Computed values

Within rev-vdW-DF2, N at a subsurface interstitial site of the Si/Ti-terminated Ti5Si3(0001) surface (the most weakly bound atom of an adsorbed layer of 4.2 N atoms/nm² (2 per cell), with the others left on the surface, most stable site up to 2.15 Å deep) is found to have a Δz of N from the topmost clean-surface atoms (positive outward) of -1.39 Å, a N–Ti NN distance of 2.10 Å, a shortest distance from this nitrogen atom to another nitrogen atom of the layer of 2.78 Å and a Bader effective charge of N of -1.70 e.